DFT results

HSE06 (relaxed in HSE06) gives the nitrogen-on-oxygen substitutional defect in amorphous indium-gallium-zinc oxide (In:Ga:Zn molar ratio of 1:4:1) (at an O site originally bonded to Ga at 1.83 Å, Ga at 1.87 Å, In at 2.25 Å) (remark: a learned potential made the glass; not checked against measurements, and a related check on crystals missed; one site in one model) a reaction energy ΔE for V_O (charge 0) + ½N2 → filled site (charge -1) with EF at the conduction band minimum (negative if favourable) of -0.31 eV and a reaction energy ΔE for V_O (charge +2) + ½N2 → filled site (charge -1) with EF at the conduction band minimum (negative if favourable) of -1.23 eV.

r²SCAN predicts that the Cl_O defect in amorphous InGaZnO4 with a low mass density of 5.53 g cm⁻³ (at an O site originally bonded to Ga at 1.86 Å, Zn at 1.94 Å, In at 2.32 Å, In at 2.40 Å) (remark: a learned potential made the glass; not checked against measurements; one site in one model; a lower form of another sort isn't counted) has a reaction energy ΔE for V_O (charge 0) + ½Cl2 → filled site (charge +1) with EF at the conduction band minimum (negative if favourable) of -2.03 eV and a reaction energy ΔE for V_O (charge +2) + ½Cl2 → filled site (charge +1) with EF at the conduction band minimum (negative if favourable) of -1.71 eV.